First-principles data

When a PKA on the Si sublattice of silicon carbide [P6₃mc, hexagonal] (4H polytype, PKA on one of the inequivalent sites with 4 C nearest neighbors, 192-atom supercell at 0 K, recoil along [-0.2 -0.8 1 0.35], 54° from the direction to a bonded neighbor, impact parameter 0.7 Å with the Si atom 4.3 Å ahead) is calculated with r2SCAN molecular dynamics, the peak kinetic energy of any non-PKA atom (11.9 eV recoil) is 2.5 eV, the peak kinetic energy of any non-PKA atom (14.3 eV recoil) is 2.2 eV, the peak kinetic energy of any non-PKA atom (17.2 eV recoil) is 2.6 eV, the peak kinetic energy of any non-PKA atom (20.6 eV recoil) is 2.5 eV, the peak kinetic energy of any non-PKA atom (24.8 eV recoil) is 2.4 eV and the peak kinetic energy of any non-PKA atom (29.7 eV recoil) is 3.1 eV.

We ran r2SCAN molecular dynamics on a PKA on the O sublattice of magnesia [Fm3̄m, cubic] (6-fold coordinated by Mg, 184 atoms in the cell, 0 K, knock-on direction ≈3° from [100] and 3° from an outward bond vector, Mg atom 2.1 Å ahead and 0.1 Å off that line) and found that its peak kinetic energy of any non-PKA atom (88.7 eV recoil) is 65.9 eV, its peak kinetic energy of any non-PKA atom (97.2 eV recoil) is 72.6 eV and its peak kinetic energy of any non-PKA atom (106 eV recoil) is 79.1 eV.

When a PKA on the Si sublattice of SiGe [F4̄3m, cubic] (4-fold coordinated by Ge, 144 atoms in the cell, 0 K, knock-on direction ≈3° from [111] and 3° from an outward bond vector, Ge atom 2.4 Å ahead and 0.1 Å off that line) is calculated with r2SCAN molecular dynamics, the peak kinetic energy of any non-PKA atom (17.2 eV recoil) is 10.4 eV.